Simulation summary

YMn2Ge2 (space group I4/mmm) was studied in r²SCAN, where its 298 K rms displacement ⟨u_c²⟩^(1/2) of yttrium atoms equals 0.090 Å, its r.m.s. amplitude of thermal vibration of Y transverse to the c-axis at T = 298 K equals 0.083 Å, its 298 K rms displacement ⟨u_c²⟩^(1/2) of manganese atoms equals 0.083 Å, its r.m.s. amplitude of thermal vibration of Mn transverse to the c-axis at T = 298 K equals 0.084 Å, its 298 K rms displacement ⟨u_c²⟩^(1/2) of germanium atoms equals 0.080 Å and its r.m.s. amplitude of thermal vibration of Ge transverse to the c-axis at T = 298 K equals 0.082 Å.
SbSiTe3 (space group R-3) was studied in r²SCAN+rVV10, where its 298 K rms displacement ⟨u_c²⟩^(1/2) of antimony atoms equals 0.173 Å, its r.m.s. amplitude of thermal vibration of Sb transverse to the c-axis at T = 298 K equals 0.125 Å, its 298 K rms displacement ⟨u_c²⟩^(1/2) of silicon atoms equals 0.149 Å, its r.m.s. amplitude of thermal vibration of Si transverse to the c-axis at T = 298 K equals 0.116 Å, its 298 K rms displacement ⟨u_c²⟩^(1/2) of tellurium atoms equals 0.153 Å and its r.m.s. amplitude of thermal vibration of Te transverse to the c-axis at T = 298 K equals 0.125 Å.
BaMn2(P2O7)2 (space group P-1) was studied in r²SCAN+U, where its root mean square displacement (RMSD) of P along the crystallographic a axis at 298 K equals 0.073 Å, its rms displacement of P along the b axis at 298 K equals 0.070 Å, its 298 K rms displacement ⟨u_c²⟩^(1/2) of phosphorus atoms equals 0.077 Å, its root mean square displacement (RMSD) of O along the crystallographic a axis at 298 K equals 0.095 Å, its rms displacement of O along the b axis at 298 K equals 0.092 Å and its 298 K rms displacement ⟨u_c²⟩^(1/2) of oxygen atoms equals 0.098 Å.
Ca2YSbO6 (space group R-3) was studied in r²SCAN, where its 298 K rms displacement ⟨u_c²⟩^(1/2) of oxygen atoms equals 0.099 Å and its r.m.s. amplitude of thermal vibration of O transverse to the c-axis at T = 298 K equals 0.086 Å.
Within r²SCAN+rVV10, Sr3AsP (space group P2_1/c) is found to have a root mean square displacement (RMSD) of P along the crystallographic a axis at 298 K of 0.106 Å, an rms displacement of P along the b axis at 298 K of 0.100 Å and a 298 K rms displacement ⟨u_c²⟩^(1/2) of phosphorus atoms of 0.105 Å.
BP (space group R-3m) was studied in r²SCAN, where its 298 K rms displacement ⟨u_c²⟩^(1/2) of boron atoms equals 0.062 Å, its r.m.s. amplitude of thermal vibration of B transverse to the c-axis at T = 298 K equals 0.061 Å, its 298 K rms displacement ⟨u_c²⟩^(1/2) of phosphorus atoms equals 0.053 Å and its r.m.s. amplitude of thermal vibration of P transverse to the c-axis at T = 298 K equals 0.053 Å.
Within r²SCAN, LaZrF7 (space group P2_1) is found to have a root mean square displacement (RMSD) of La along the crystallographic a axis at 298 K of 0.085 Å, an rms displacement of La along the b axis at 298 K of 0.087 Å, a 298 K rms displacement ⟨u_c²⟩^(1/2) of lanthanum atoms of 0.083 Å, a root mean square displacement (RMSD) of Zr along the crystallographic a axis at 298 K of 0.084 Å, an rms displacement of Zr along the b axis at 298 K of 0.088 Å and a 298 K rms displacement ⟨u_c²⟩^(1/2) of zirconium atoms of 0.082 Å.
ZrS2 (space group P21/m) was studied in r²SCAN, where its root mean square displacement (RMSD) of Zr along the crystallographic a axis at 298 K equals 0.081 Å, its rms displacement of Zr along the b axis at 298 K equals 0.078 Å, its 298 K rms displacement ⟨u_c²⟩^(1/2) of zirconium atoms equals 0.079 Å, its root mean square displacement (RMSD) of S along the crystallographic a axis at 298 K equals 0.083 Å, its rms displacement of S along the b axis at 298 K equals 0.089 Å and its 298 K rms displacement ⟨u_c²⟩^(1/2) of sulfur atoms equals 0.077 Å.
Rb4CuSi2O7 (space group P-1) was studied in r²SCAN, where its root mean square displacement (RMSD) of Rb along the crystallographic a axis at 298 K equals 0.132 Å, its rms displacement of Rb along the b axis at 298 K equals 0.139 Å, its 298 K rms displacement ⟨u_c²⟩^(1/2) of rubidium atoms equals 0.132 Å, its root mean square displacement (RMSD) of Cu along the crystallographic a axis at 298 K equals 0.105 Å, its rms displacement of Cu along the b axis at 298 K equals 0.113 Å and its 298 K rms displacement ⟨u_c²⟩^(1/2) of copper atoms equals 0.116 Å.
Be2TeS (space group I-42d) was studied in r²SCAN, where its 298 K rms displacement ⟨u_c²⟩^(1/2) of beryllium atoms equals 0.092 Å, its r.m.s. amplitude of thermal vibration of Be transverse to the c-axis at T = 298 K equals 0.092 Å, its 298 K rms displacement ⟨u_c²⟩^(1/2) of tellurium atoms equals 0.076 Å, its r.m.s. amplitude of thermal vibration of Te transverse to the c-axis at T = 298 K equals 0.075 Å, its 298 K rms displacement ⟨u_c²⟩^(1/2) of sulfur atoms equals 0.077 Å and its r.m.s. amplitude of thermal vibration of S transverse to the c-axis at T = 298 K equals 0.076 Å.
Within r²SCAN+rVV10, ordered Zr0.5Ti0.5S3 (space group Pm) is found to have a root mean square displacement (RMSD) of Zr along the crystallographic a axis at 298 K of 0.086 Å, an rms displacement of Zr along the b axis at 298 K of 0.064 Å, a 298 K rms displacement ⟨u_c²⟩^(1/2) of zirconium atoms of 0.085 Å, a root mean square displacement (RMSD) of Ti along the crystallographic a axis at 298 K of 0.095 Å, an rms displacement of Ti along the b axis at 298 K of 0.070 Å and a 298 K rms displacement ⟨u_c²⟩^(1/2) of titanium atoms of 0.086 Å.
Within r²SCAN, La7Pd3 (space group P6_3mc) is found to have a 298 K rms displacement ⟨u_c²⟩^(1/2) of lanthanum atoms of 0.132 Å, a r.m.s. amplitude of thermal vibration of La transverse to the c-axis at T = 298 K of 0.135 Å, a 298 K rms displacement ⟨u_c²⟩^(1/2) of palladium atoms of 0.152 Å and a r.m.s. amplitude of thermal vibration of Pd transverse to the c-axis at T = 298 K of 0.132 Å.
Hf2(CN2)N2 (space group P-3m1) was studied in r²SCAN, where its 298 K rms displacement ⟨u_c²⟩^(1/2) of hafnium atoms equals 0.061 Å, its r.m.s. amplitude of thermal vibration of Hf transverse to the c-axis at T = 298 K equals 0.068 Å, its 298 K rms displacement ⟨u_c²⟩^(1/2) of carbon atoms equals 0.068 Å, its r.m.s. amplitude of thermal vibration of C transverse to the c-axis at T = 298 K equals 0.098 Å, its 298 K rms displacement ⟨u_c²⟩^(1/2) of nitrogen atoms equals 0.071 Å and its r.m.s. amplitude of thermal vibration of N transverse to the c-axis at T = 298 K equals 0.102 Å.
Within r²SCAN, Y2Cu2O5 (space group Pna2_1) is found to have a root mean square displacement (RMSD) of O along the crystallographic a axis at 298 K of 0.077 Å, an rms displacement of O along the b axis at 298 K of 0.088 Å and a 298 K rms displacement ⟨u_c²⟩^(1/2) of oxygen atoms of 0.078 Å.
CuCrP2S6 (space group P2_1/c) was studied in r²SCAN+rVV10, where its root mean square displacement (RMSD) of P along the crystallographic a axis at 298 K equals 0.080 Å, its rms displacement of P along the b axis at 298 K equals 0.080 Å, its 298 K rms displacement ⟨u_c²⟩^(1/2) of phosphorus atoms equals 0.100 Å, its root mean square displacement (RMSD) of S along the crystallographic a axis at 298 K equals 0.092 Å, its rms displacement of S along the b axis at 298 K equals 0.093 Å and its 298 K rms displacement ⟨u_c²⟩^(1/2) of sulfur atoms equals 0.116 Å.
Within r²SCAN, Na2BeB2O5 (space group C2/c) is found to have a root mean square displacement (RMSD) of Na along the crystallographic a axis at 298 K of 0.111 Å, an rms displacement of Na along the b axis at 298 K of 0.117 Å, a 298 K rms displacement ⟨u_c²⟩^(1/2) of sodium atoms of 0.113 Å, a root mean square displacement (RMSD) of Be along the crystallographic a axis at 298 K of 0.085 Å, an rms displacement of Be along the b axis at 298 K of 0.079 Å and a 298 K rms displacement ⟨u_c²⟩^(1/2) of beryllium atoms of 0.104 Å.